DFT results

Compound & Space group & Functional & Bulk modulus [GPa] \\
\hline
Sc10Ge3Sb3 & P-62m & r²SCAN & 85 \\
Ag₃Ca₃SiP₂ & P-62m, no. 189 & r²SCAN & 72 \\
cobalt aluminum boride Co₂₁Al₂B₆ & Fm-3m, no. 225 & r²SCAN & 234 \\
Ca4MnO5 & C2/m & r²SCAN & 123 \\
Sc-Al compound Sc₂Al & P6₃/mmc, no. 194 & r²SCAN & 74 \\
Sm-Co-Sn compound Sm₃Co₆Sn₅ & Immm, no. 71 & r²SCAN & 93 \\
LaMg6Sn2 & P4/mmm & r²SCAN & 48 \\
calcium yttrium selenide Ca₂YSe₃ & P-3m1, no. 164 & r²SCAN & 62 \\
Na₅SbO₅ & C2/m, no. 12 & r²SCAN & 72 \\
GaLiTeS & Pna2₁, no. 33 & r2SCAN+rVV10 & 39 \\
Y-Ta-Os compound YTa₂Os₃ & P4/mmm, no. 123 & r²SCAN & 210 \\
BaNiF4 & Cmc21 & r2SCAN+U & 63 \\